DFT results

compound	case	method	internuclear distance of the tungsten-hydrogen bond [Å]	lower end of the W–W bond-length range [Å]	longest W–W bond [Å]	surface–adsorbate W–C bond length [Å]
adsorbate-free W(110)	surface W atom (bonded to H and 10 W, and to C of the adsorbate; level with the adsorbate-free surface's top heavy atom) beside intact adsorbed pyridine, adsorbed at an areal density of 0.88/nm²	r2SCAN+rVV10	2.22	2.68	3.18	2.42